Q: What does DFT (r2SCAN) give for a substitutional Sn dopant (Sn_Si) in diamond cubic Si (Fd3̄m, cubic) (lowest-energy configuration for each charge state)?
A: The defect relaxation volume for q = 0 is 11.7 Å³, the slope of the defect formation energy versus biaxial strain in the (001) plane (tensile positive) for charge state 0 is -90 meV/% and the ∂E_form/∂ε for [110] uniaxial loading with free lateral relaxation, tensile strain positive, charge 0 is -42 meV/%.

Q: What does r²SCAN (VASP) give for Hf on Si's site at the triple Shockley stacking fault (5,3) on (0001) in SiC (P63mc) (4H polytype, Zhdanov numbers counted towards the Si face, charge 0)?
A: The relaxation volume at a bulk-like site far from the fault plane is 10.1 Å³.

Task: estimate the DFT (r2SCAN) result for the C-H pair (C_O–Hᵢ) in HfO₂ (Pca2₁, orthorhombic) (lowest-energy configuration for each charge state) (remark: not checked against measurements).
Answer: relaxation volume (charge state +1, electron reservoir at the VBM) 6.4 Å³, V_rel (q = +1, EF = CBM) 8.2 Å³, change in formation energy per unit tensile biaxial strain in the (001) plane for charge state +1 with the Fermi level at the valence band maximum -91 meV/% and formation energy strain slope, uniaxial tension ∥ [100], q = +1, EF − E_VBM = 0 12 meV/%

Task: estimate the hybrid DFT (HSE06) result for Al-site Ge (Ge_Al) in wurtzite AlN (P6₃mc, hexagonal) (lowest-energy configuration for each charge state) (remark: not checked against measurements).
Answer: relaxation volume (charge state +1, electron reservoir at the VBM) 0.6 Å³, V_rel (q = +1, EF = CBM) 7.6 Å³, change in formation energy per unit tensile biaxial strain in the (001) plane for charge state +1 with the Fermi level at the valence band maximum 102 meV/% and formation energy strain slope, uniaxial tension ∥ [100], q = +1, EF − E_VBM = 0 36 meV/%